Simulation summary

At the MACE-MPA-0 (machine-learned potential) level, B20 nickel monosilicide [P2<sub>1</sub>3] (biaxially strained by -2% in the (001) plane) shows a lowest zone-centre optic mode frequency (negative when imaginary) of 132.0 cm⁻¹. At the PET-MAD-S 1.6 (machine-learned potential) level, B<sub>2</sub>InP<sub>2</sub>Sb [P3m1] shows a lowest zone-centre optic mode frequency (negative when imaginary) of 67.54 cm⁻¹. According to MACE-MPA-0 (machine-learned potential), B2 MnNi (ε = +4.5% along [111], all other strain components zero) has a lowest zone-centre optic mode frequency (negative when imaginary) of 183.7 cm⁻¹. According to MACE-MPA-0+D3(BJ) (machine-learned potential), wolframite-type zinc tungstate has a lowest zone-centre optic mode frequency (negative when imaginary) of 99.45 cm⁻¹. At the HSE06 level, CaNiSn [P4/nmm] (in the CaNiGe lattice) shows a lowest zone-centre optic mode frequency (negative when imaginary) of 49.35 cm⁻¹. At the r2SCAN level, Ti2GaB6 [R-3m] shows a lowest zone-centre optic mode frequency (negative when imaginary) of 129.8 cm⁻¹. According to PET-OMat-S (machine-learned potential), Ta2Se3 [P21/m] (-2% biaxial strain in the (010) plane) has a lowest zone-centre optic mode frequency (negative when imaginary) of 73.99 cm⁻¹. At the HSE06 level, AuCdNi<sub>2</sub> [P4/mmm] (uniaxial strain ∥ [100]: +1%) shows a lowest zone-centre optic mode frequency (negative when imaginary) of 71.55 cm⁻¹. According to PBEsol, tungstic oxide [P4/nmm] (shear strain of +1.5% between the [001] and [110] directions) has a lowest zone-centre optic mode frequency (negative when imaginary) of -169.2 cm⁻¹. According to PET-MAD-S 1.6 (machine-learned potential), BaHfN<sub>2</sub> [I-42d] has a lowest zone-centre optic mode frequency (negative when imaginary) of 87.89 cm⁻¹. According to LDA, MgYNO [P4/mmm] has a lowest zone-centre optic mode frequency (negative when imaginary) of -64.17 cm⁻¹. According to LDA, Pb<sub>3</sub>SeSnTe<sub>3</sub> [P4/mmm] (biaxially strained by +2% in the (001) plane) has a lowest zone-centre optic mode frequency (negative when imaginary) of -46.76 cm⁻¹. According to r2SCAN, Mo<sub>2</sub>Si<sub>2</sub>TiZr [P4mm] has a lowest zone-centre optic mode frequency (negative when imaginary) of 132.6 cm⁻¹. At the r2SCAN level, NbRuTa<sub>2</sub> [P4/mmm] (biaxially strained by -1.5% in the (100) plane) shows a lowest zone-centre optic mode frequency (negative when imaginary) of 124.7 cm⁻¹. According to PBEsol, As<sub>3</sub>Ba [C2/m] (+1.6% equibiaxial strain in (001), other strain components zero) has a lowest zone-centre optic mode frequency (negative when imaginary) of 44.07 cm⁻¹. According to MACE-MPA-0 (machine-learned potential), As<sub>2</sub>C<sub>2</sub>HfW<sub>3</sub> [P3m1] has a lowest zone-centre optic mode frequency (negative when imaginary) of 51.55 cm⁻¹.